First-principles data

At the r²SCAN, by a search for non-collinear orders level, Mn$_{2}$CuGa [I4/mmm] shows a net moment with spins free to turn of 4.66 μB per formula unit.
According to r²SCAN+U, by a search for non-collinear orders, SrLaCuRuO$_{6}$ [Pc] has a net moment with spins free to turn of 0.00 μB per formula unit.
At the r²SCAN, by a search for non-collinear orders level, Na$_{9}$Li$_{4}$Fe$_{3}$Zr$_{3}$Ti$_{5}$O$_{27}$ [P3] shows a net moment with spins free to turn of 0.00 μB per formula unit.
According to r²SCAN+U, by a search for non-collinear orders, Cu$_{6}$HfO$_{8}$ [Fm-3m] has a net moment with spins free to turn of 0.00 μB per formula unit.
At the r²SCAN+U, by a search for non-collinear orders level, CaCu₃HfTc₃O₁₂ [#148] shows a net moment with spins free to turn of 2.69 μB per formula unit.
According to r²SCAN, by a search for non-collinear orders, MgFe$_{2}$Ni$_{3}$Sb$_{3}$ [Imm2] has a net moment with spins free to turn of 6.62 μB per formula unit.
At the r²SCAN, by a search for non-collinear orders level, Ca$_{2}$Fe$_{3}$O$_{7}$ [P2$_{1}$] shows a net moment with spins free to turn of 0.00 μB per formula unit.
According to r²SCAN+U+rVV10, by a search for non-collinear orders, Fe$_{3}$(HPO$_{4}$)(H$_{2}$PO$_{4}$)(OH)$_{6}$·6H$_{2}$O [P1] has a net moment with spins free to turn of 0.00 μB per formula unit.
According to LDA, by a search for non-collinear orders, TbCr$_{3}$Te$_{3}$ [P-3m1] (remark: 4f moments left out) has a net moment with spins free to turn of 0.00 μB per formula unit.
According to r²SCAN, by a search for non-collinear orders, Bi2Tc2O7 [Ima2] has a net moment with spins free to turn of 0.00 μB per formula unit.
According to r²SCAN+U, by a search for non-collinear orders, MnFeIn$_{2}$O$_{6}$ [P31m] has a net moment with spins free to turn of 0.00 μB per formula unit.
According to r²SCAN+rVV10, by a search for non-collinear orders, MnCH$_{3}$PO$_{3}$·H$_{2}$O [Pnma] has a net moment with spins free to turn of 0.00 μB per formula unit.